* CaPd2As2 in I4/mmm, tetragonal: r²SCAN superconducting critical temperature Tc at μ* = 0.10 1.8 K, superconducting critical temperature Tc at μ* = 0.16 0.73 K
* Nb6RuIn in Pm-3, cubic: r²SCAN superconducting critical temperature Tc at μ* = 0.10 5.5 K, superconducting critical temperature Tc at μ* = 0.16 2.5 K
* Sc3PtAl3Ge2 in P-62m, hexagonal: r²SCAN superconducting critical temperature Tc at μ* = 0.10 4.8 K, superconducting critical temperature Tc at μ* = 0.16 2.1 K
* SrNi2Ge2 in I4/mmm: r²SCAN superconducting critical temperature Tc at μ* = 0.10 4.4 K, superconducting critical temperature Tc at μ* = 0.16 2.6 K
* MgPd6Bi in P4/mmm: PBEsol+SOC superconducting critical temperature Tc at μ* = 0.10 0.00 K, superconducting critical temperature Tc at μ* = 0.16 0.00 K
* Sr2NiCuSb2 in P-6m2, hexagonal: PBEsol+SOC superconducting critical temperature Tc at μ* = 0.10 0.00 K, superconducting critical temperature Tc at μ* = 0.16 0.00 K
* Mg6In2N in Fm-3m: r²SCAN superconducting critical temperature Tc at μ* = 0.10 0.75 K, superconducting critical temperature Tc at μ* = 0.16 0.11 K
* NbRh3Ga2 in P4/mmm, tetragonal: r²SCAN superconducting critical temperature Tc at μ* = 0.10 0.28 K, superconducting critical temperature Tc at μ* = 0.16 0.00 K
* ZrSn2 in Fddd: PBEsol+SOC superconducting critical temperature Tc at μ* = 0.10 0.00 K, superconducting critical temperature Tc at μ* = 0.16 0.00 K
* Zr2Sb in I4/mmm, tetragonal: PBEsol+SOC superconducting critical temperature Tc at μ* = 0.10 2.6 K, superconducting critical temperature Tc at μ* = 0.16 0.93 K
* LaRuSi2 in P21/m: r²SCAN superconducting critical temperature Tc at μ* = 0.10 3.1 K, superconducting critical temperature Tc at μ* = 0.16 1.1 K
* Sc2Ti2N3 in C2/m, monoclinic: r²SCAN superconducting critical temperature Tc at μ* = 0.10 0.60 K, superconducting critical temperature Tc at μ* = 0.16 0.00 K
* Ti4CN in P21/c: r²SCAN superconducting critical temperature Tc at μ* = 0.10 0.57 K, superconducting critical temperature Tc at μ* = 0.16 0.00 K
* Ni3S2 in R32, rhombohedral: r²SCAN superconducting critical temperature Tc at μ* = 0.10 0.00 K, superconducting critical temperature Tc at μ* = 0.16 0.00 K
* sudburyite (PdSb): r²SCAN superconducting critical temperature Tc at μ* = 0.10 1.5 K, superconducting critical temperature Tc at μ* = 0.16 0.54 K
* ZrB in R-3m, rhombohedral: r²SCAN superconducting critical temperature Tc at μ* = 0.10 0.00 K, superconducting critical temperature Tc at μ* = 0.16 0.00 K
* η-AuSn4 in Ccce, orthorhombic: PBEsol+SOC superconducting critical temperature Tc at μ* = 0.10 2.8 K, superconducting critical temperature Tc at μ* = 0.16 1.4 K
* LaPdAu4 in P-6m2, hexagonal: r²SCAN superconducting critical temperature Tc at μ* = 0.10 1.4 K, superconducting critical temperature Tc at μ* = 0.16 0.67 K
* BaAuZn2Ge in I4mm, tetragonal: PBEsol+SOC superconducting critical temperature Tc at μ* = 0.10 0.59 K, superconducting critical temperature Tc at μ* = 0.16 0.11 K
* CaCu2Ge2 in I4/mmm: r²SCAN superconducting critical temperature Tc at μ* = 0.10 0.00 K, superconducting critical temperature Tc at μ* = 0.16 0.00 K
* monoclinic MoO2 in P21/c: r²SCAN superconducting critical temperature Tc at μ* = 0.10 0.00 K, superconducting critical temperature Tc at μ* = 0.16 0.00 K
* B2 W0.5Mo0.5 in Pm-3m, cubic: r²SCAN superconducting critical temperature Tc at μ* = 0.10 0.33 K, superconducting critical temperature Tc at μ* = 0.16 0.00 K
* BaAuSn3 in I4mm, tetragonal: r²SCAN superconducting critical temperature Tc at μ* = 0.10 0.00 K, superconducting critical temperature Tc at μ* = 0.16 0.00 K
* Nb4AlC3 MAX phase: r²SCAN superconducting critical temperature Tc at μ* = 0.10 0.86 K, superconducting critical temperature Tc at μ* = 0.16 0.00 K
* La7Ni16 in I-42m, tetragonal: r²SCAN superconducting critical temperature Tc at μ* = 0.10 0.57 K, superconducting critical temperature Tc at μ* = 0.16 0.00 K
* NiAs-type IrSn in P63/mmc: PBEsol+SOC superconducting critical temperature Tc at μ* = 0.10 0.29 K, superconducting critical temperature Tc at μ* = 0.16 0.00 K
* Nb3B3C in Cmcm, orthorhombic: r²SCAN superconducting critical temperature Tc at μ* = 0.10 4.3 K, superconducting critical temperature Tc at μ* = 0.16 1.6 K
* Ta4CuGe in I422, tetragonal: PBEsol+SOC superconducting critical temperature Tc at μ* = 0.10 0.59 K, superconducting critical temperature Tc at μ* = 0.16 0.00 K
* Sc8N5 in R-3m: r²SCAN superconducting critical temperature Tc at μ* = 0.10 0.34 K, superconducting critical temperature Tc at μ* = 0.16 0.00 K
* ordered Zr0.5Ti0.5N in R-3m, rhombohedral: r²SCAN superconducting critical temperature Tc at μ* = 0.10 16 K, superconducting critical temperature Tc at μ* = 0.16 9.9 K
* TiAs in P6_3/mmc, hexagonal: r²SCAN superconducting critical temperature Tc at μ* = 0.10 0.00 K, superconducting critical temperature Tc at μ* = 0.16 0.00 K
* Y2RuIrIn in Imm2: PBEsol+SOC superconducting critical temperature Tc at μ* = 0.10 0.98 K, superconducting critical temperature Tc at μ* = 0.16 0.20 K